DFT results

Within r2SCAN+rVV10, Ni2HfZrS6 [P3m1] is found to have an atomic volume of 19.4 Å³/atom.
Ag2CrSi [P4/nmm] was studied in r²SCAN, where its atomic volume equals 14.6 Å³/atom.